Computed values

Task: estimate the AMSET without the carriers' screening of phonons (r2SCAN's bands fitted to HSE06's, with spin-orbit coupling) result for Ba3Bi4 in P213 (temperature: 300, bands: hse06, carriers: holes, doping: 19).
Answer: S (AMSET, p = 10¹⁹ cm⁻³, T = 300 K) 281 uV/K, (S²σ)_max for hole doping (AMSET, T = 300 K) 8.9 μW/(cm K²), doping-optimised p-type AMSET power factor along the most favourable axis at 300 K 8.9 μW/(cm K²), p-type power factor anisotropy at 300 K (AMSET, best-axis peak over worst-axis value at the same doping) 1.0 and ZT_max (p-type, T = 300 K, κ_ph assumed) 0.22

Task: estimate the AMSET without the carriers' screening of phonons (r2SCAN's bands fitted to HSE06's, with spin-orbit coupling) result for ZrRuOsSi in P4/nmm (temperature: 300, bands: hse06, carriers: holes, doping: 19).
Answer: S (AMSET, p = 10¹⁹ cm⁻³, T = 300 K) 131 uV/K

Task: estimate the AMSET (r2SCAN's bands fitted to HSE06's, with spin-orbit coupling) result for Pb₄S₇ in C2, no. 5 (temperature: 300, bands: hse06, carriers: holes, doping: 19).
Answer: S (AMSET, p = 10¹⁹ cm⁻³, T = 300 K) 258 uV/K

Task: estimate the AMSET without the carriers' screening of phonons (r2SCAN's bands fitted to HSE06's, with spin-orbit coupling) result for rhombohedral AgBiSe₂.
Answer: S (AMSET, p = 10¹⁹ cm⁻³, T = 300 K) 334 uV/K and intrinsic hole–polar-phonon scattering rate at 300 K 57.4 per ps

Task: estimate the AMSET (r2SCAN's bands fitted to HSE06's, with spin-orbit coupling) result for rocksalt PbS (temperature: 300, bands: hse06, carriers: holes, doping: 19).
Answer: S (AMSET, p = 10¹⁹ cm⁻³, T = 300 K) 115 uV/K, (S²σ)_max for hole doping (AMSET, T = 300 K) 20.0 μW/(cm K²), doping-optimised p-type AMSET power factor along the most favourable axis at 300 K 20.0 μW/(cm K²), p-type power factor anisotropy at 300 K (AMSET, best-axis peak over worst-axis value at the same doping) 1.0 and ZT_max (p-type, T = 300 K, κ_ph assumed) 0.38

Q: What does AMSET without the carriers' screening of phonons (r2SCAN's bands fitted to HSE06's, with spin-orbit coupling) give for half-Heusler TaCoSn (temperature: 300, bands: hse06, carriers: holes, doping: 19)?
A: The S (AMSET, p = 10¹⁹ cm⁻³, T = 300 K) is 426 uV/K, the (S²σ)_max for hole doping (AMSET, T = 300 K) is 77.7 μW/(cm K²), the doping-optimised p-type AMSET power factor along the most favourable axis at 300 K is 77.7 μW/(cm K²), the p-type power factor anisotropy at 300 K (AMSET, best-axis peak over worst-axis value at the same doping) is 1.0 and the ZT_max (p-type, T = 300 K, κ_ph assumed) is 0.89.

Task: estimate the AMSET without the carriers' screening of phonons (r2SCAN's bands fitted to HSE06's, with spin-orbit coupling) result for Sc₃Cu₃Sb₄ in I4̄3d, no. 220 (temperature: 300, bands: hse06, carriers: holes, doping: 19).
Answer: S (AMSET, p = 10¹⁹ cm⁻³, T = 300 K) 368 uV/K, (S²σ)_max for hole doping (AMSET, T = 300 K) 54.6 μW/(cm K²), doping-optimised p-type AMSET power factor along the most favourable axis at 300 K 54.6 μW/(cm K²), p-type power factor anisotropy at 300 K (AMSET, best-axis peak over worst-axis value at the same doping) 1.0 and ZT_max (p-type, T = 300 K, κ_ph assumed) 0.87

Task: estimate the AMSET without the carriers' screening of phonons (r2SCAN's bands fitted to HSE06's, with spin-orbit coupling) result for SrCaAuSb in P4/nmm, no. 129 (temperature: 300, bands: hse06, carriers: holes, doping: 19).
Answer: S (AMSET, p = 10¹⁹ cm⁻³, T = 300 K) 294 uV/K

Task: estimate the AMSET without the carriers' screening of phonons (r2SCAN's bands fitted to HSE06's, with spin-orbit coupling) result for Ag3Au3Ta2Te8 in R3m (temperature: 300, bands: hse06, carriers: holes, doping: 19).
Answer: S (AMSET, p = 10¹⁹ cm⁻³, T = 300 K) 262 uV/K, (S²σ)_max for hole doping (AMSET, T = 300 K) 13.3 μW/(cm K²), doping-optimised p-type AMSET power factor along the most favourable axis at 300 K 13.3 μW/(cm K²), p-type power factor anisotropy at 300 K (AMSET, best-axis peak over worst-axis value at the same doping) 1.0 and ZT_max (p-type, T = 300 K, κ_ph assumed) 0.32

Task: estimate the AMSET without the carriers' screening of phonons (r2SCAN's bands fitted to HSE06's, with spin-orbit coupling) result for Sc₅Pt₂Au₃Sn₃Sb₂ in Imm2, no. 44 (temperature: 300, bands: hse06, carriers: holes, doping: 19).
Answer: S (AMSET, p = 10¹⁹ cm⁻³, T = 300 K) 278 uV/K, (S²σ)_max for hole doping (AMSET, T = 300 K) 40.9 μW/(cm K²), doping-optimised p-type AMSET power factor along the most favourable axis at 300 K 41.7 μW/(cm K²), p-type power factor anisotropy at 300 K (AMSET, best-axis peak over worst-axis value at the same doping) 1.1 and ZT_max (p-type, T = 300 K, κ_ph assumed) 0.75

Q: What does AMSET without the carriers' screening of phonons (r2SCAN's bands fitted to HSE06's, with spin-orbit coupling) give for MgCdSb4 in F222 (temperature: 300, bands: hse06, carriers: holes, doping: 19)?
A: The S (AMSET, p = 10¹⁹ cm⁻³, T = 300 K) is 329 uV/K.

Task: estimate the AMSET without the carriers' screening of phonons (r2SCAN's bands fitted to HSE06's, with spin-orbit coupling) result for Cs2NaPt3IrTe6 in R-3m (temperature: 300, bands: hse06, carriers: holes, doping: 19).
Answer: S (AMSET, p = 10¹⁹ cm⁻³, T = 300 K) 380 uV/K, (S²σ)_max for hole doping (AMSET, T = 300 K) 11.5 μW/(cm K²), doping-optimised p-type AMSET power factor along the most favourable axis at 300 K 13.7 μW/(cm K²), p-type power factor anisotropy at 300 K (AMSET, best-axis peak over worst-axis value at the same doping) 2.0 and ZT_max (p-type, T = 300 K, κ_ph assumed) 0.29

Q: What does AMSET without the carriers' screening of phonons (r2SCAN's bands fitted to HSE06's, with spin-orbit coupling) give for FeTiTe in F-43m (temperature: 300, bands: hse06, carriers: holes, doping: 19)?
A: The S (AMSET, p = 10¹⁹ cm⁻³, T = 300 K) is 440 uV/K, the (S²σ)_max for hole doping (AMSET, T = 300 K) is 50.6 μW/(cm K²), the doping-optimised p-type AMSET power factor along the most favourable axis at 300 K is 50.6 μW/(cm K²), the p-type power factor anisotropy at 300 K (AMSET, best-axis peak over worst-axis value at the same doping) is 1.0 and the ZT_max (p-type, T = 300 K, κ_ph assumed) is 0.91.

Task: estimate the AMSET without the carriers' screening of phonons (r2SCAN's bands fitted to HSE06's, with spin-orbit coupling) result for half-Heusler ScNiSb in F4̄3m, no. 216 (temperature: 300, bands: hse06, carriers: holes, doping: 19).
Answer: S (AMSET, p = 10¹⁹ cm⁻³, T = 300 K) 254 uV/K, (S²σ)_max for hole doping (AMSET, T = 300 K) 27.8 μW/(cm K²), doping-optimised p-type AMSET power factor along the most favourable axis at 300 K 27.8 μW/(cm K²), p-type power factor anisotropy at 300 K (AMSET, best-axis peak over worst-axis value at the same doping) 1.0 and ZT_max (p-type, T = 300 K, κ_ph assumed) 0.54

Task: estimate the AMSET (r2SCAN's bands fitted to HSE06's, with spin-orbit coupling) result for Pb₈S₁₁ in C2, no. 5 (temperature: 300, bands: hse06, carriers: holes, doping: 19).
Answer: S (AMSET, p = 10¹⁹ cm⁻³, T = 300 K) 222 uV/K

Task: estimate the AMSET without the carriers' screening of phonons (r2SCAN's bands fitted to HSE06's, with spin-orbit coupling) result for OsInGa₂ in P4̄2₁m, no. 113 (temperature: 300, bands: hse06, carriers: holes, doping: 19).
Answer: S (AMSET, p = 10¹⁹ cm⁻³, T = 300 K) 327 uV/K, (S²σ)_max for hole doping (AMSET, T = 300 K) 20.2 μW/(cm K²), doping-optimised p-type AMSET power factor along the most favourable axis at 300 K 27.4 μW/(cm K²), p-type power factor anisotropy at 300 K (AMSET, best-axis peak over worst-axis value at the same doping) 1.7 and ZT_max (p-type, T = 300 K, κ_ph assumed) 0.48

Task: estimate the AMSET (r2SCAN's bands fitted to HSE06's, with spin-orbit coupling) result for BeGeN₂ in Pna2₁, no. 33.
Answer: S (AMSET, p = 10¹⁹ cm⁻³, T = 300 K) 357 uV/K, AMSET hole mobility along the second-best axis at 300 K 88 cm2/V·s, intrinsic hole–polar-phonon scattering rate at 300 K 9.2 per ps, polar optical phonon (POP) fraction of intrinsic hole scattering at 300 K 83 %, p-type power factor anisotropy at 300 K (AMSET, best-axis peak over worst-axis value at the same doping) 1.3 and doping-optimised p-type AMSET power factor along the most favourable axis at 300 K 25.0 μW/(cm K²)

Q: What does AMSET without the carriers' screening of phonons (r2SCAN's bands fitted to HSE06's, with spin-orbit coupling) give for KAg₃Sn₄Ge₃Si₃As₁₂ in R3, no. 146 (temperature: 300, bands: hse06, carriers: holes, doping: 19)?
A: The S (AMSET, p = 10¹⁹ cm⁻³, T = 300 K) is 383 uV/K, the (S²σ)_max for hole doping (AMSET, T = 300 K) is 23.1 μW/(cm K²), the doping-optimised p-type AMSET power factor along the most favourable axis at 300 K is 45.7 μW/(cm K²), the p-type power factor anisotropy at 300 K (AMSET, best-axis peak over worst-axis value at the same doping) is 3.9 and the ZT_max (p-type, T = 300 K, κ_ph assumed) is 0.55.

Q: What does AMSET without the carriers' screening of phonons (r2SCAN's bands fitted to HSE06's, with spin-orbit coupling) give for NaSn₃P₃ in Pmc2₁, no. 26 (temperature: 300, bands: hse06, carriers: holes, doping: 19)?
A: The S (AMSET, p = 10¹⁹ cm⁻³, T = 300 K) is 352 uV/K, the (S²σ)_max for hole doping (AMSET, T = 300 K) is 9.4 μW/(cm K²), the doping-optimised p-type AMSET power factor along the most favourable axis at 300 K is 11.7 μW/(cm K²), the p-type power factor anisotropy at 300 K (AMSET, best-axis peak over worst-axis value at the same doping) is 2.3 and the ZT_max (p-type, T = 300 K, κ_ph assumed) is 0.24.

Q: What does AMSET without the carriers' screening of phonons (r2SCAN's bands fitted to HSE06's, with spin-orbit coupling) give for half-Heusler VCoSn in F-43m (temperature: 300, bands: hse06, carriers: holes, doping: 19)?
A: The S (AMSET, p = 10¹⁹ cm⁻³, T = 300 K) is 516 uV/K, the (S²σ)_max for hole doping (AMSET, T = 300 K) is 81.8 μW/(cm K²), the doping-optimised p-type AMSET power factor along the most favourable axis at 300 K is 81.8 μW/(cm K²), the p-type power factor anisotropy at 300 K (AMSET, best-axis peak over worst-axis value at the same doping) is 1.0 and the ZT_max (p-type, T = 300 K, κ_ph assumed) is 1.23.

Q: What does AMSET without the carriers' screening of phonons (r2SCAN's bands fitted to HSE06's, with spin-orbit coupling) give for ScNiAs in F4̄3m, no. 216 (temperature: 300, bands: hse06, carriers: holes, doping: 19)?
A: The S (AMSET, p = 10¹⁹ cm⁻³, T = 300 K) is 240 uV/K, the (S²σ)_max for hole doping (AMSET, T = 300 K) is 29.4 μW/(cm K²), the doping-optimised p-type AMSET power factor along the most favourable axis at 300 K is 29.4 μW/(cm K²), the p-type power factor anisotropy at 300 K (AMSET, best-axis peak over worst-axis value at the same doping) is 1.0 and the ZT_max (p-type, T = 300 K, κ_ph assumed) is 0.55.

Q: What does AMSET without the carriers' screening of phonons (r2SCAN's bands fitted to HSE06's, with spin-orbit coupling) give for Na₂SrCaHg₂Bi₂ in I4̄2d, no. 122 (temperature: 300, bands: hse06, carriers: holes, doping: 19)?
A: The S (AMSET, p = 10¹⁹ cm⁻³, T = 300 K) is 263 uV/K, the (S²σ)_max for hole doping (AMSET, T = 300 K) is 67.2 μW/(cm K²), the doping-optimised p-type AMSET power factor along the most favourable axis at 300 K is 75.6 μW/(cm K²), the p-type power factor anisotropy at 300 K (AMSET, best-axis peak over worst-axis value at the same doping) is 1.2 and the ZT_max (p-type, T = 300 K, κ_ph assumed) is 0.81.

Q: What does AMSET without the carriers' screening of phonons (r2SCAN's bands fitted to HSE06's, with spin-orbit coupling) give for CdAsP in Pna2₁, no. 33 (temperature: 300, bands: hse06, carriers: holes, doping: 19)?
A: The S (AMSET, p = 10¹⁹ cm⁻³, T = 300 K) is 334 uV/K, the (S²σ)_max for hole doping (AMSET, T = 300 K) is 25.7 μW/(cm K²), the doping-optimised p-type AMSET power factor along the most favourable axis at 300 K is 28.9 μW/(cm K²), the p-type power factor anisotropy at 300 K (AMSET, best-axis peak over worst-axis value at the same doping) is 1.4 and the ZT_max (p-type, T = 300 K, κ_ph assumed) is 0.57.

Task: estimate the AMSET without the carriers' screening of phonons (r2SCAN's bands fitted to HSE06's, with spin-orbit coupling) result for PbTe in P6₃/mmc, no. 194 (temperature: 300, bands: hse06, carriers: holes, doping: 19).
Answer: S (AMSET, p = 10¹⁹ cm⁻³, T = 300 K) 40 uV/K, (S²σ)_max for hole doping (AMSET, T = 300 K) 2.2 μW/(cm K²), doping-optimised p-type AMSET power factor along the most favourable axis at 300 K 3.9 μW/(cm K²), p-type power factor anisotropy at 300 K (AMSET, best-axis peak over worst-axis value at the same doping) 7.4 and ZT_max (p-type, T = 300 K, κ_ph assumed) 0.06

Task: estimate the AMSET without the carriers' screening of phonons (r2SCAN's bands fitted to HSE06's, with spin-orbit coupling) result for cinnabar HgTe (temperature: 300, bands: hse06, carriers: holes, doping: 19).
Answer: S (AMSET, p = 10¹⁹ cm⁻³, T = 300 K) 371 uV/K, (S²σ)_max for hole doping (AMSET, T = 300 K) 7.4 μW/(cm K²), doping-optimised p-type AMSET power factor along the most favourable axis at 300 K 8.1 μW/(cm K²), p-type power factor anisotropy at 300 K (AMSET, best-axis peak over worst-axis value at the same doping) 1.4 and ZT_max (p-type, T = 300 K, κ_ph assumed) 0.19